Calculated properties

- TaCr₃Ga₂C₂ [P3m1]: r2SCAN + spin-orbit coupling magnetic anisotropy constant -1.13 MJ/m³, magnetic anisotropy energy -0.24 meV per magnetic atom
- Ni₉Zn₂Sn [P4/mmm]: r2SCAN + spin-orbit coupling magnetic anisotropy constant 0.32 MJ/m³, magnetic anisotropy energy 0.034 meV per magnetic atom, magnetic anisotropy field 2.8 T, magnetic hardness parameter 2.22, bound on the energy product 16 kJ/m³
- Hf₂MnRu [Fm3̄m]: r2SCAN + spin-orbit coupling magnetic anisotropy constant 1.33 MJ/m³, magnetic anisotropy energy 1.1 meV per magnetic atom
- K₂MoF₆ [P3̄m1]: r2SCAN + spin-orbit coupling magnetic anisotropy constant -3.76 MJ/m³, magnetic anisotropy energy -3.2 meV per magnetic atom
- CoNiPd₄ [Cmmm]: r2SCAN + spin-orbit coupling magnetic anisotropy constant 0.37 MJ/m³, magnetic anisotropy energy 0.096 meV per magnetic atom, magnetic anisotropy field 1.6 T, magnetic hardness parameter 1.15, bound on the energy product 70 kJ/m³
- FeRh₄Ga₃ [P4/mmm]: r2SCAN + spin-orbit coupling magnetic anisotropy constant -0.25 MJ/m³, magnetic anisotropy energy -0.17 meV per magnetic atom
- FePd3Au2 [Cmmm]: r2SCAN + spin-orbit coupling magnetic anisotropy constant 0.39 MJ/m³, magnetic anisotropy energy 0.22 meV per magnetic atom, magnetic anisotropy field 1.8 T, magnetic hardness parameter 1.31, bound on the energy product 57 kJ/m³
- Ti₅Mn₄Ir [P4/mmm]: r2SCAN + spin-orbit coupling magnetic anisotropy constant 0.16 MJ/m³, magnetic anisotropy energy 0.034 meV per magnetic atom
- Mn₂TiTe₄ [C2/m]: r2SCAN + spin-orbit coupling magnetic anisotropy constant 0.27 MJ/m³, magnetic anisotropy energy 0.10 meV per magnetic atom, magnetic anisotropy field 1.1 T, magnetic hardness parameter 0.92, bound on the energy product 81 kJ/m³
- VPd₆Au [P4/mmm]: r2SCAN + spin-orbit coupling magnetic anisotropy constant 0.048 MJ/m³, magnetic anisotropy energy 0.036 meV per magnetic atom
- ScVSb [Pnma]: r2SCAN + spin-orbit coupling magnetic anisotropy constant 0.0050 MJ/m³, magnetic anisotropy energy 0.0019 meV per magnetic atom
- VPO4·H2O [C2/c]: r2SCAN + spin-orbit coupling magnetic anisotropy constant 0.062 MJ/m³, magnetic anisotropy energy 0.034 meV per magnetic atom
- Nb₆Cr₅Mn [Immm]: r2SCAN + spin-orbit coupling magnetic anisotropy constant 0.0090 MJ/m³, magnetic anisotropy energy 0.0017 meV per magnetic atom
- ScMnPt6 [P4/mmm]: r2SCAN + spin-orbit coupling magnetic anisotropy constant -0.95 MJ/m³, magnetic anisotropy energy -0.73 meV per magnetic atom
- dhcp Co: r2SCAN + spin-orbit coupling magnetic anisotropy constant -0.23 MJ/m³, magnetic anisotropy energy -0.016 meV per magnetic atom; vs experiment: Co (phase not stated): magnetic anisotropy constant 0.41 MJ/m³ (single crystal, 298 K, K1, uniaxial, hexagonal c easy axis)
- Zr₆MnFe₅ [Immm]: r2SCAN + spin-orbit coupling magnetic anisotropy constant 0.014 MJ/m³, magnetic anisotropy energy 0.0030 meV per magnetic atom